DFT results

| compound | functional | remark | result |
|---|---|---|---|
| NaCl-type TbAs(100) with a rock-salt NbN(100) overlayer | r2SCAN+rVV10 | - | work of separation 1.13 J/m²; shortest distance across 2.56 Å; contact potential -0.779 eV |
| P63/mmc Ti2InN(0001) on P-6m2 InSe(0001) | r2SCAN+rVV10 | this method failed a lab check: work of separation | work of separation 2.50 J/m² |
| cubic SrF<sub>2</sub>(110) with a cubic InP(110) overlayer | r2SCAN+rVV10 | - | work of separation 0.720 J/m²; shortest distance across 2.27 Å; interface dipole 2.01 eV |
| ε-GaSe(0001) with a hexagonal ZnS(0001)A [4H polytype] overlayer | r2SCAN+rVV10 | - | work of separation 0.174 J/m²; shortest distance across 3.40 Å; interface dipole 0.0481 eV |
| Fm-3m Na2Se(110) on Ia-3 AgSbF6(110) | r2SCAN+rVV10 | - | work of separation 1.04 J/m²; shortest distance across 2.31 Å; interface dipole -1.67 eV |
| orthorhombic perovskite NaMgF<sub>3</sub>(010) with a stannite-type Ag<sub>2</sub>ZnSnS<sub>4</sub>(001) overlayer | r2SCAN+rVV10 | - | work of separation 0.506 J/m²; shortest distance across 2.39 Å; interface dipole 0.144 eV |
| orthorhombic Si<sub>2</sub>CN<sub>4</sub>(100) with a hexagonal MnSb(10-10) overlayer | r2SCAN+rVV10 | this method failed a lab check: work of separation | work of separation 0.798 J/m² |
| B1 MgO(100) with a cubic LaS(100) overlayer | r2SCAN+rVV10 | this method failed a lab check: work of separation | work of separation 0.608 J/m² |
| rhombohedral Sb<sub>2</sub>Te<sub>3</sub>(0001) with a marcasite-type NiSb<sub>2</sub>(010) overlayer | r2SCAN+rVV10 | this method failed a lab check: work of separation | work of separation 0.394 J/m² |
| orthorhombic Ca<sub>2</sub>SnO<sub>4</sub>(111) with a rhombohedral CuAlO<sub>2</sub>(01-12) overlayer | r2SCAN+rVV10 | - | work of separation 1.23 J/m²; shortest distance across 1.85 Å; interface dipole 1.16 eV |
| bct In(110) with a monoclinic TaAs<sub>2</sub>(20-1) overlayer | r2SCAN+rVV10 | - | work of separation 1.37 J/m²; shortest distance across 2.78 Å; contact potential 1.38 eV |
| monoclinic Ba<sub>2</sub>ZnO<sub>3</sub>(001) with a cubic Co<sub>2</sub>MnSi(110) overlayer | r2SCAN+rVV10 | this method failed a lab check: work of separation | work of separation 1.03 J/m² |
| Fd-3m Bi2Sn2O7(110) on I-42d CuInS2(110) | r2SCAN+rVV10 | - | work of separation 0.604 J/m²; shortest distance across 2.15 Å; interface dipole -1.33 eV |
| tetragonal XeF<sub>2</sub>(110) with a tetragonal MgF<sub>2</sub>(100) overlayer | r2SCAN+rVV10 | - | work of separation 0.313 J/m²; shortest distance across 2.11 Å; interface dipole 1.62 eV |
| rhombohedral Ca<sub>2</sub>PI(0001) with an enargite-type Cu<sub>3</sub>PSe<sub>4</sub>(010) overlayer | r2SCAN+rVV10 | - | work of separation 0.188 J/m²; shortest distance across 3.38 Å; interface dipole 0.289 eV |
| NdPt₂(100) [Fd3̄m]/Cu₂ZnGeS₄(001) [I4̄2m] | r2SCAN+rVV10 | this method failed a lab check: work of separation | work of separation 2.05 J/m² |
| cubic LaS(100) with a cubic TiN(100) overlayer | r2SCAN+rVV10 | - | work of separation 1.17 J/m²; shortest distance across 2.68 Å; contact potential 0.686 eV |
| Fm-3m Pt(100) on I4/mmm NbGa3(001), fit 3 | r2SCAN+rVV10 | - | work of separation 5.27 J/m²; shortest distance across 2.64 Å; contact potential 1.47 eV |
| Cmcm Hf3AlN(001) on Pnma SrZrO3(001) | r2SCAN+rVV10 | this method failed a lab check: work of separation | work of separation 2.25 J/m² |
| face-centered cubic Al(111) with a hexagonal Tc(0001) overlayer | r2SCAN+rVV10 | - | work of separation 4.93 J/m²; shortest distance across 2.66 Å; contact potential 0.561 eV |
| cubic Ge(100) with a hexagonal CdS(10-10) overlayer, coincidence cell 2 | r2SCAN+rVV10 | - | work of separation 0.946 J/m²; shortest distance across 2.35 Å; interface dipole 0.224 eV |
| tetragonal Nb<sub>5</sub>Te<sub>4</sub>(110) with a face-centered cubic Pt(111) overlayer | r2SCAN+rVV10 | - | work of separation 2.42 J/m²; shortest distance across 2.60 Å; contact potential 1.95 eV |
| 2L-ScPS<sub>4</sub> | r2SCAN+rVV10 | this method failed a lab check: work of separation | work of separation 0.231 J/m² |
| R-3m Y2C(10-14) on Pmc21 AlGaN2(010) [wurtzite (10-10)] | r2SCAN+rVV10 | this method failed a lab check: work of separation | work of separation 2.13 J/m² |